DFT results

hexagonal Ti₄AlC₃ (No. 194), Hf_Ti (3-fold site), 12.5% Hf-doped by GGA-PBEsol → density of states within about 0.4 eV of the Fermi energy 0.278 states/eV per atom
monoclinic Ni₄Au₂Sn₇ (No. 12) by WC → density of states within about 0.4 eV of the Fermi energy 0.389 states/eV per atom
rhombohedral Sr₃MgY₃S₈ (No. 166), Cᵢ[0], 30-site supercell by HSE12s → density of states within about 0.4 eV of the Fermi energy 0.099 states/eV per atom
trigonal Ti₁₀Si₇ (No. 162) by GGA-PBEsol → density of states within about 0.4 eV of the Fermi energy 0.722 states/eV per atom
L12 PtNi₃ (No. 221), Fe_Pt, 1/8 substitution by r2SCAN meta-GGA → density of states within about 0.4 eV of the Fermi energy 1.018 states/eV per atom, spin polarization ratio near the Fermi energy -67.90 %, total magnetization of the cell 24.6 μ_B, maximum local spin moment 3.232 μ_B
tetragonal Sr₃Ni₄Cu₄ (No. 121), Cd_Cu, 1/12 substitution by HSE06 hybrid DFT → density of states within about 0.4 eV of the Fermi energy 0.206 states/eV per atom
hexagonal Y₆RuIn₂ (No. 189) by HSE06 hybrid DFT → density of states within about 0.4 eV of the Fermi energy 0.884 states/eV per atom
tetragonal CaPt₂GeSi (No. 129) by GGA-PBEsol → density of states within about 0.4 eV of the Fermi energy 0.458 states/eV per atom
CrRu3 (Imm2), neutral Ru-on-Cr antisite, 36-atom cell by HSE06 hybrid DFT → density of states within about 0.4 eV of the Fermi energy 0.754 states/eV per atom
Sr7In3O2 (P2/m), neutral In vacancy (next to 12 Sr), 24-atom cell by MS0 → density of states within about 0.4 eV of the Fermi energy 0.339 states/eV per atom
cubic ZrCu₄Zn (No. 216), Zr_Cu[0], 24-site supercell by DFT-LDA → density of states within about 0.4 eV of the Fermi energy 0.470 states/eV per atom
tetragonal Co₄GaSe₈ (No. 119), S_Se (4-fold site), 1/16 substitution by r²SCAN+rVV10 → density of states within about 0.4 eV of the Fermi energy 0.499 states/eV per atom
NiAs-type PtSn (No. 194) by GGA-PBEsol → density of states within about 0.4 eV of the Fermi energy 0.371 states/eV per atom
monoclinic In₅As₂Sb₃ (No. 12), Inᵢ[0], 30-site supercell by r2SCAN meta-GGA → density of states within about 0.4 eV of the Fermi energy 0.421 states/eV per atom
cubic ScTaFe₄ (No. 216), Zr_Ta, 1/4 substitution by r2SCAN meta-GGA → density of states within about 0.4 eV of the Fermi energy 0.515 states/eV per atom, spin polarization ratio near the Fermi energy 5.71 %, total magnetization of the cell 28.8 μ_B, maximum local spin moment 2.459 μ_B
hexagonal Cu₁₀Sn₃ (No. 176), Au_Cu (site 1 of 4), 1/20 substitution by GGA-PBEsol → density of states within about 0.4 eV of the Fermi energy 0.232 states/eV per atom